{"formula": "Pt12CuIn3", "sg": "P4/mmm", "xc": "r2SCAN meta-GGA", "interband contribution to ε2 at 0.5 eV": 102, "interband contribution to ε2 at 0.75 eV": 53, "interband contribution to ε2 at 1 eV": 39, "interband contribution to ε2 at 1.25 eV": 32, "interband contribution to ε2 at 1.5 eV": 30, "interband contribution to ε2 at 2 eV": 30}
{"formula": "Ba2CuAu3Ge4", "sg": "P-4m2", "xc": "r2SCAN meta-GGA", "interband contribution to ε2 at 0.5 eV": 56, "interband contribution to ε2 at 0.75 eV": 32, "interband contribution to ε2 at 1 eV": 18, "interband contribution to ε2 at 1.25 eV": 21, "interband contribution to ε2 at 1.5 eV": 17, "interband contribution to ε2 at 2 eV": 12}
{"formula": "SrIrZn3", "sg": "C2/m", "xc": "r2SCAN meta-GGA", "interband contribution to ε2 at 0.5 eV": 58, "interband contribution to ε2 at 0.75 eV": 37, "interband contribution to ε2 at 1 eV": 26, "interband contribution to ε2 at 1.25 eV": 18, "interband contribution to ε2 at 1.5 eV": 15, "interband contribution to ε2 at 2 eV": 15}
{"formula": "Pt6AuIn", "sg": "P4/mmm", "xc": "r2SCAN meta-GGA", "interband contribution to ε2 at 3 eV": 12, "interband contribution to ε2 at 5 eV": 5.4}
{"formula": "Sr2Rh12Si7", "sg": "P-6", "xc": "r2SCAN meta-GGA", "interband contribution to ε2 at 0.5 eV": 77, "interband contribution to ε2 at 0.75 eV": 49, "interband contribution to ε2 at 1 eV": 41, "interband contribution to ε2 at 1.25 eV": 37, "interband contribution to ε2 at 1.5 eV": 28, "interband contribution to ε2 at 2 eV": 21}
{"formula": "Ta2VCo9", "sg": "P4/mmm", "xc": "r2SCAN meta-GGA", "interband contribution to ε2 at 3 eV": 32, "interband contribution to ε2 at 5 eV": 7.9}
{"formula": "Ti3NiGa2", "sg": "P4/mmm", "xc": "r2SCAN meta-GGA", "interband contribution to ε2 at 0.5 eV": 63, "interband contribution to ε2 at 0.75 eV": 37, "interband contribution to ε2 at 1 eV": 31, "interband contribution to ε2 at 1.25 eV": 24, "interband contribution to ε2 at 1.5 eV": 23, "interband contribution to ε2 at 2 eV": 18}
{"formula": "NbVWRu", "sg": "F-43m", "xc": "r2SCAN meta-GGA", "interband contribution to ε2 at 0.5 eV": 85, "interband contribution to ε2 at 0.75 eV": 82, "interband contribution to ε2 at 1 eV": 139, "interband contribution to ε2 at 1.25 eV": 75, "interband contribution to ε2 at 1.5 eV": 44, "interband contribution to ε2 at 2 eV": 31}